First-principles data

rhombohedral Ba2BiNbO6 (No. 146), neutral barium monovacancy (site 1 of 2), supercell of 30 atoms by DFT (PBEsol) → mean outward shift of the defect site's first shell of neighbours 0.319 Å, largest shift of a host atom 0.461 Å
Mg3ScZr2 (C2/m), neutral Mg vacancy (next to 6 Mg, 4 Sc and 2 Zr), 36-atom cell by DFT (r2SCAN) → mean outward shift of the defect site's first shell of neighbours 0.002 Å, largest shift of a host atom 0.051 Å